Q: What does DFT-PBEsol give for a lithium-for-magnesium substitution in MgHfB4 [Pmmm] (sublattice concentration 1/4)?
A: The electronic density of states near the Fermi level (within about 0.4 eV) is 0.232 states/eV per atom.

Task: estimate the PET-MAD-S 1.6 (machine-learned potential) result for Hf3Zr3C4N2 [P321].
Answer: Hill shear modulus 138.1 GPa, Young's modulus E in the Hill approximation 342.3 GPa, highest Γ-point phonon frequency of the simulation cell 684.8 cm-1, mixing enthalpy with respect to P-6m2 HfZrN2 and P-6m2 HfZrC2 -10.32 meV atom⁻¹, polycrystalline Poisson's ratio ν (Hill average) 0.239 and aggregate compressional wave velocity V_P 6.402 km s⁻¹

Q: What does DFT-PBEsol give for the (110) surface of RhAl3 [P4/mmm] (10.1 Å film)?
A: The mean nearest-neighbor separation is 2.602 angstrom, the separation of the film's two opposite outermost atomic planes is 8.181 angstrom and the minimum nearest-neighbour distance is 2.507 angstrom.

Q: What does r2SCAN+D3(BJ) give for bixbyite lanthanum(III) oxide?
A: The E_form is -3.7 eV/atom.
Experiment gives La2O3 (P-3m1) a formation enthalpy of -3.7291 eV/atom (298 K).